Computed values

rhombohedral Bi₆PoO₁₂ (No. 148), temperature: 900, bands: hse06, carriers: electrons, doping: 19; phonons at Γ and the response to a field (r2SCAN); static relative permittivity supplied to AMSET: 27.4; effective polar phonon frequency in energy units: 47 meV
Al2WN3 (I4/mmm); r2SCAN, from the optical spectrum; plasma frequency ωp of the free electrons: 5.15 eV
hexagonal bismuth hafnium sulfide BiHf₄S₃ (No. 187); r²SCAN; cell volume per atom: 18.8 Å³/atom
Sr2Cd17 (R-3m); r²SCAN; net magnetization: 0.00 μB/atom
monoclinic iridium vanadium oxide IrV₃O₉ (No. 15); r2SCAN+U+rVV10; modulus of rigidity (G): 25 GPa; elastic modulus (E): 64 GPa
tetragonal potassium silver selenide KAgSe₂(111) surface (No. 127); r2SCAN+rVV10 (remark: perhaps lowered by a distortion); surface formation energy: 0.38 J/m^2
hexagonal titanium thallium carbide Ti₂TlC (No. 194); r²SCAN; cell volume per atom: 15.3 Å³/atom
rhombohedral MgCdTeSe (No. 160); Boltzmann equation in r2SCAN+rVV10; r2SCAN Boltzmann-transport lattice thermal conductivity anisotropy (highest/lowest direction) at 300 K: 1.25; lattice thermal conductivity along the least conductive direction at 300 K (BTE, r2SCAN): 5.61 W/mK; mean phonon Γ/ω (r2SCAN+vdW, 300 K): 1.5 %; r2SCAN BTE lattice thermal conductivity at 300 K, averaged over x, y and z: 6.55 W/mK